Simulation summary

hexagonal BAs (P6₃/mmc), free-standing 2D crystal, 1L
functional: r2SCAN+rVV10
electron affinity χ: 4.12 eV

orthorhombic ordered AlAs₀.₅P₀.₅ (0 1 0) (Pmc2₁), film 20.4 angstroms in thickness
functional: DFT (r2SCAN)
electron affinity χ: 3.93 eV